Simulation summary

r²SCAN run on Nb0.75Hf0.25B2 (P6/mmm), random solid solution finished: ΔH_f = -0.8 eV per atom
r²SCAN run on Lu0.5Bi0.5VO4 (I41/amd), random solid solution finished: ΔH_f = -2.7 eV per atom
r²SCAN+rVV10 run on Br4 Ca1 Mg1 (C2/m) finished: ΔH_f = -2.0 eV per atom
r²SCAN run on B2 C1 Ni2 Tb1 (I4/mmm) finished: ΔH_f = -0.6 eV per atom
r²SCAN run on Sc0.25La0.75Pd3 (Pm-3m), random alloy finished: ΔH_f = -0.8 eV per atom
r²SCAN run on Ge1.5Si1.5N4 (P63/m), random solid solution finished: ΔH_f = -0.7 eV per atom
r²SCAN+rVV10 run on Pb0.733Y0.267Te (Fm-3m), random solid solution (remark: The cell didn't keep the structure that is given, since its atoms moved up to 1.7 Å from their sites, so its values are those of a distorted form) finished: ΔH_f = -0.8 eV per atom
r²SCAN+rVV10 run on Rb2Mo2O5(C2O4)2·2H2O (P21/c) finished: ΔH_f = -1.6 eV per atom
r²SCAN run on perovskite gadolinium scandium oxide finished: ΔH_f = -3.8 eV per atom
r²SCAN run on GdGa0.875Sc0.125O3 (Pnma), random solid solution finished: ΔH_f = -3.0 eV per atom
r²SCAN+rVV10 run on Cu2GeTe0.733S2.267 (Imm2), random solid solution finished: ΔH_f = -0.3 eV per atom
r²SCAN+rVV10 run on At5 Br3 K8 (R-3m) finished: ΔH_f = -1.7 eV per atom
r²SCAN+rVV10 run on As0.467Sb1.533Te3 (R-3m), random solid solution finished: ΔH_f = -0.1 eV per atom
r²SCAN+rVV10 run on SnGeTe2 (R3m) finished: ΔH_f = -0.1 eV per atom
r²SCAN run on Ga2 O4 V1 (Imma) finished: ΔH_f = -2.1 eV per atom
r²SCAN+rVV10 run on Cs1 Se2 Sn1 Tl1 (C2/m) finished: ΔH_f = -0.8 eV per atom